Computed values

Compound; Symmetry; Case; Method; Remark; Result
Ba2ZnTeO6; Fm-3m; -2% biaxial strain in the (001) plane; DFT (PBEsol); -; theoretical lowest direct band-gap energy E_dir 0.768 eV
GaIn₄P₅; No. 8; -3% isotropic strain within the (010) plane; DFT (LDA); -; "longest In bond length in the first coordination shell 2.499 angstrom; strain perpendicular to the (010) plane 2.364 %"
Al₁₂FeCr; No. 38; -; DFT (PBE); -; "cell parameter a 8.852 angstrom; length of lattice vector b 7.544 angstrom; unit-cell edge length c 6.475 angstrom"
AlIn₅P₆; No. 6; +2% biaxial (001) strain at constant perpendicular cell length; HSE06@PBE; -; theoretical band gap Eg 1.2 eV
Cr₂SeO₆; No. 136; -; PBE+U; -; V/N 10 A^3/atom
bismuth trichloride (BiCl₃); No. 221; +1% isotropic strain within the (001) plane; DFT (PBEsol); -; "total energy per atom referenced to zero strain 2.300 meV/atom; average in-plane stress (σxx + σyy)/2 (tensile > 0) 0.936 GPa"
Cd₂SeTe; No. 160; +2.4% biaxial (0001) strain at constant perpendicular cell length; HSEsol; -; theoretical lowest direct band-gap energy E_dir 0.829 eV
AlGa₂ScIn₂N₆; No. 8; uniaxially strained by +1% along [001], zero transverse strain; DFT (LDA); -; hole conductivity effective mass (directional harmonic mean) 1.129 m_0
As₂Te₂ClI; No. 156; -; optB88-vdW; -; CBM effective mass 0.25 m_0
ZnHgSSe; No. 160; uniaxially strained by -3.6% along [0001], zero transverse strain; PET-OMAD-S (machine-learned potential); -; min. optical phonon freq. at Γ (imag. as negative) 25.52 cm⁻¹
Cu3TeS3Cl; R3m; -0.5% biaxial strain in the (11-20) plane; DFT (LDA); -; CBM effective mass 0.33 m_0
Sn9Si7; Cmm2; +1.6% biaxial strain in the (001) plane, other dimensions held; DFT (PBEsol); -; "average distance from each atom to its closest neighbor 2.588 angstrom; min. Sn–1NN distance 2.609 angstrom; longest Sn bond length in the first coordination shell 2.802 angstrom"
bismuth(I) iodide (BiI); No. 194; -; PET-OMat-S (machine-learned potential); doubtful: it includes the strain energy of another functional's geometry; energy per atom referenced to form 1 in space group C2/m 683.3 meV/atom
Bi₅Sb₃Te₁₂; No. 6; -; PET-OMAD-S (machine-learned potential); without LO-TO splitting; highest phonon wavenumber at q = 0 (without LO–TO splitting) 153 cm⁻¹
B5AlN5P; P3m1; -; DFT (r2SCAN); -; DOS within ~0.4 eV of EF 0.028 states/eV per atom
Ir₃Mn₃La₂Ge₄; No. 10; +0.75% isotropic strain within the (001) plane; MACE-MPA-0 (machine-learned potential); -; "total energy per atom referenced to zero strain 1.088 meV/atom; average in-plane stress (σxx + σyy)/2 (tensile > 0) 1.298 GPa"